DFT results

| Formula | Space group | System | Method | Remark | Result |
|---|---|---|---|---|---|
| Fe4PtNi3 | C2/m | under biaxial strain of +0.5% in the (001) plane | PBE | - | longest Fe bond length in the first coordination shell 2.668 angstrom; strain component in the direction normal to (001) -0.531 % |
| FeSe | Cmme | at 1 GPa | rev-vdW-DF2 | - | longest Fe bond length in the first coordination shell 2.580 angstrom; relative volume variation -2.730 % |
| Fe5Co2 | Fmmm | +1.2% biaxial strain in the (001) plane | PBE | - | longest Fe bond length in the first coordination shell 2.494 angstrom; strain component in the direction normal to (001) -0.881 % |
| FeCo9 | Amm2 | at 6 GPa | PBE | - | longest Fe bond length in the first coordination shell 2.492 angstrom; relative volume variation -2.638 % |
| Fe2Co3Ni3 | Pmmm | +3% biaxial strain in the (001) plane | PBEsol | - | longest Fe bond length in the first coordination shell 2.544 angstrom; strain component in the direction normal to (001) -4.008 % |
| FeNi2 | Cmmm | -1.5% biaxial strain in the (100) plane | PBE | - | longest Fe bond length in the first coordination shell 2.529 angstrom; strain component in the direction normal to (100) 1.758 % |
| MnFe2Pt | Pmm2 | -3% uniaxial strain along [010] | PBE | - | longest Fe bond length in the first coordination shell 3.240 angstrom; mean ε_trans 1.334 % |
| RuFe | Cm | under biaxial strain of -0.5% in the (001) plane | PBEsol | doubtful | longest Fe bond length in the first coordination shell 2.641 angstrom; strain component in the direction normal to (001) 0.433 % |
| Fe3P2O10 | C2/m | +2% strain applied along the [100] axis | PBE | - | longest Fe bond length in the first coordination shell 2.179 angstrom; mean ε_trans -0.399 % |
| FeCoB | Ima2 | - | PBE | - | longest Fe bond length in the first coordination shell 2.696 angstrom |
| Fe4Co5Pt | Cmmm | +1% strain applied along the [001] axis | PBEsol | - | longest Fe bond length in the first coordination shell 2.853 angstrom; mean ε_trans -0.311 % |
| FeCo3 | Pmmm | +2% strain applied along the [010] axis | PBEsol | - | longest Fe bond length in the first coordination shell 2.488 angstrom; mean ε_trans -0.736 % |
| FeCoAs2 | Pmn21 | +1.2% biaxial strain in the (001) plane | PBEsol | - | longest Fe bond length in the first coordination shell 2.870 angstrom; strain component in the direction normal to (001) -1.058 % |
| MnFePt2Ni4 | C2/m | +2.25% strain applied along the [001] axis | PBE | - | longest Fe bond length in the first coordination shell 2.666 angstrom; mean ε_trans -0.637 % |
| FeNiB2 | P21/m | +0.75% uniaxial strain along [100] | PBEsol | - | longest Fe bond length in the first coordination shell 2.149 angstrom; mean ε_trans -0.256 % |
| MoFeNi2P2 | Amm2 | under biaxial strain of -2% in the (001) plane | PBEsol | - | longest Fe bond length in the first coordination shell 2.705 angstrom; strain component in the direction normal to (001) 2.091 % |
| FeNbSe4 | Cm | under biaxial strain of -0.5% in the (100) plane | PBE+D3(BJ) | - | longest Fe bond length in the first coordination shell 2.431 angstrom; strain component in the direction normal to (100) 0.363 % |
| iron tetraboride (FeB4) | Pnnm | - | PBEsol | - | longest Fe bond length in the first coordination shell 2.230 angstrom |
| Fe7Co | Immm | under biaxial strain of -0.5% in the (001) plane | PBEsol | - | longest Fe bond length in the first coordination shell 2.436 angstrom; strain component in the direction normal to (001) 0.380 % |
| ZrMo3Fe3Si6 | Cmm2 | external pressure of 15 GPa | PBE | not the ground state | longest Fe bond length in the first coordination shell 2.641 angstrom; relative volume variation -7.072 % |
| FeCo7 | Fmmm | under biaxial strain of -2% in the (010) plane | PBE | - | longest Fe bond length in the first coordination shell 2.510 angstrom; strain component in the direction normal to (010) 2.451 % |
| FeNi3B3 | Cc | under biaxial strain of +1.6% in the (001) plane | PBE | - | longest Fe bond length in the first coordination shell 2.176 angstrom; strain component in the direction normal to (001) -1.386 % |
| berthierite (FeSb2S4) | Pnma | at 8 GPa | r2SCAN | - | longest Fe bond length in the first coordination shell 2.340 angstrom; relative volume variation -11.69 % |
| MnFePtPd | Pmmm | external pressure of 10 GPa | PBEsol | - | longest Fe bond length in the first coordination shell 2.668 angstrom; relative volume variation -4.522 % |